DFT results

DFT (r2SCAN) run on diffusion of the pair of substitutional Al and a vacancy on Ti sites along the (011) twin boundary in C54 TiSi2, with a the shortest axis and c the longest (remark: not checked against measurements) finished: point-defect segregation energy from bulk TiSi2 (negative if exothermic) = -1.01 eV